Computed values

At the r2SCAN meta-GGA level, a (011)-oriented orthorhombic RbAu₃Ga₂ surface [Pnma] shows a work function Φ of 3.3 eV.
At the r2SCAN meta-GGA level, Y3GeN2 [P63/mmc] shows a V/N of 18 Å³ per atom.
According to the study of doping limits (r2SCAN+rVV10, against HSE06's band edges), tetragonal AgHg₂InSe₄ [I4̄] has an EF − EV at the p-type doping limit of 0.41 eV and an upper limit of the Fermi level under n-type doping, measured down from the CBM of -0.547 eV.
According to r2SCAN meta-GGA, the (100) surface of CeRuSn [C2/m] has a work function Φ of 3.9 eV.
According to r2SCAN (on a learned potential's structures, which DFT didn't relax again where its forces were small, with any size correction from that potential's own relaxations), orthorhombic BaGd₂O₄ [Pnma] has an interstitial Cu migration barrier along the lowest-energy path of 1.059 eV.
At the G0W0@r2SCAN (with r2SCAN's spin-orbit coupling added) level, tetragonal AgZnInTe₃ [I4̄2d] shows a smallest direct bandgap in single-shot GW (G₀W₀) with spin–orbit effects of 1.12 eV and a computed direct QP gap minus fundamental QP gap (G_0W_0, SOC included) of 0.00 eV.
According to r2SCAN meta-GGA, the (111) surface of Fe2Ni5Ga [Cmmm] has a work function Φ of 4.6 eV.
At the r2SCAN meta-GGA level, a (114)-oriented tetragonal HfCo₂B₂ surface [I4/mmm] (ISPIN = 1) shows a work function Φ of 4.3 eV.
According to r2SCAN+rVV10, a neutral Te monovacancy (V_Te) in tetragonal Ag₂BeSiTe₄ [I4̄] has a ΔM_tot per vacancy of 0.00 μ_B.
At the r2SCAN+rVV10 level, orthorhombic La₂IrGa [Amm2] shows an E_f of -0.7 eV/atom.
At the r2SCAN+rVV10 level, CsCd(NO2)3 [R3] shows an E_f of -0.8 eV/atom.
At the r2SCAN+rVV10 level, monoclinic Au₃In₂₀NbSe₃₂ [Cm] shows a V/N of 28 Å³ per atom.